* gaseous YFCl2, name: dichlorofluoroyttrium: binary-encounter-Bethe (BEB) theory on G0W0 levels//ωB97X-D3(BJ) (remark: not checked against measurements) total electron-impact ionization cross section at 12 eV 0.0499 Å², total electron-impact ionization cross section at 15 eV 1.76 Å², total electron-impact ionization cross section at 20 eV 4.71 Å², total electron-impact ionization cross section at 30 eV 8.42 Å², total electron-impact ionization cross section at 50 eV 11.4 Å², total electron-impact ionization cross section at 70 eV 12.1 Å²
* gaseous GaHMeCl, name: chlorohydrido(methyl)gallium: binary-encounter-Bethe (BEB) theory on G0W0 levels//ωB97X-D3(BJ) (remark: not checked against measurements) total electron-impact ionization cross section at 12 eV 0.201 Å², total electron-impact ionization cross section at 15 eV 1.46 Å², total electron-impact ionization cross section at 20 eV 3.94 Å², total electron-impact ionization cross section at 30 eV 7.13 Å², total electron-impact ionization cross section at 50 eV 9.59 Å², total electron-impact ionization cross section at 70 eV 10.0 Å²
* gaseous As(CF3)2, name: bis(trifluoromethyl)arsenic: binary-encounter-Bethe (BEB) theory on G0W0 levels//ωB97X-D3(BJ) (remark: not checked against measurements) total electron-impact ionization cross section at 12 eV 0.148 Å², total electron-impact ionization cross section at 15 eV 0.711 Å², total electron-impact ionization cross section at 20 eV 2.37 Å², total electron-impact ionization cross section at 30 eV 6.33 Å², total electron-impact ionization cross section at 50 eV 10.6 Å², total electron-impact ionization cross section at 70 eV 12.4 Å²
* gaseous ZnF(OH), name: fluoro(hydroxo)zinc: binary-encounter-Bethe (BEB) theory on G0W0 levels//ωB97X-D3(BJ) (remark: not checked against measurements) total electron-impact ionization cross section at 12 eV 0.0111 Å², total electron-impact ionization cross section at 15 eV 0.365 Å², total electron-impact ionization cross section at 20 eV 1.37 Å², total electron-impact ionization cross section at 30 eV 3.10 Å², total electron-impact ionization cross section at 50 eV 4.96 Å², total electron-impact ionization cross section at 70 eV 5.74 Å²
* gaseous GeCl2I2, name: dichlorodiiodogermane: binary-encounter-Bethe (BEB) theory on G0W0 levels//ωB97X-D3(BJ) (remark: not checked against measurements) total electron-impact ionization cross section at 12 eV 1.16 Å², total electron-impact ionization cross section at 15 eV 4.59 Å², total electron-impact ionization cross section at 20 eV 9.88 Å², total electron-impact ionization cross section at 30 eV 16.2 Å², total electron-impact ionization cross section at 50 eV 20.2 Å², total electron-impact ionization cross section at 70 eV 20.2 Å²
* gaseous BH(iPr)2, name: diisopropylborane: binary-encounter-Bethe (BEB) theory on G0W0 levels//ωB97X-D3(BJ) (remark: not checked against measurements) total electron-impact ionization cross section at 12 eV 0.331 Å², total electron-impact ionization cross section at 15 eV 2.32 Å², total electron-impact ionization cross section at 20 eV 7.09 Å², total electron-impact ionization cross section at 30 eV 14.0 Å², total electron-impact ionization cross section at 50 eV 19.4 Å², total electron-impact ionization cross section at 70 eV 20.4 Å²
* gaseous ZnCl(O2CH), name: chloro(formato)zinc: binary-encounter-Bethe (BEB) theory on G0W0 levels//ωB97X-D3(BJ) (remark: not checked against measurements) total electron-impact ionization cross section at 12 eV 0.0599 Å², total electron-impact ionization cross section at 15 eV 1.07 Å², total electron-impact ionization cross section at 20 eV 3.04 Å², total electron-impact ionization cross section at 30 eV 6.24 Å², total electron-impact ionization cross section at 50 eV 9.36 Å², total electron-impact ionization cross section at 70 eV 10.4 Å²
* gaseous TiCl3(OSiMe3), name: trichloro(trimethylsiloxo)titanium: binary-encounter-Bethe (BEB) theory on G0W0 levels//ωB97X-D3(BJ) (remark: not checked against measurements) total electron-impact ionization cross section at 12 eV 0.250 Å², total electron-impact ionization cross section at 15 eV 3.19 Å², total electron-impact ionization cross section at 20 eV 9.88 Å², total electron-impact ionization cross section at 30 eV 18.9 Å², total electron-impact ionization cross section at 50 eV 26.0 Å², total electron-impact ionization cross section at 70 eV 27.4 Å²